bare Ru(0001) surface, reaction Ta(NMe2)5 → Ta(NMe2)4* + NMe2* (dissociative adsorption), in-plane supercell area 1.01 nm² | r2SCAN+rVV10 (remark: other bonds change too) | zero-point correction to ΔE_rxn, from the separated reactants to the product: -0.04 eV
amorphous InGaZnO4 containing an F_i defect, charge -1, as a fluoride ion, with F bonded to Ga at 2.06 Å, Ga at 2.23 Å, In at 2.24 Å, In at 2.61 Å | r²SCAN (remark: a learned potential made the glass) | highest harmonic wavenumber of the defect with the host atoms frozen: 363 cm-1 | Bader charge on that F atom: -0.81 e